α-cristobalite SiO2(101) with 4.9 single silanols per nm², C atom (in C7H19HfN2O; bonded to 2 H, N and C; one of 2 alike) of the adsorbed product of the step O-Hf(NEtMe)3* + MeOH → O-Hf(NEtMe)2(OMe)* + HNEtMe (earlier: Hf(NEtMe)4 binds at O-H and loses NEtMe as HNEtMe), coverage 0.61 per nm² / r2SCAN+rVV10 (remark: the product may have lower forms) / r(C-H): 1.10 angstrom / r(C-N): 1.46 angstrom / C-C bond distance: 1.53 angstrom / height relative to the topmost heavy atom of the surface before adsorption: 2.1 angstrom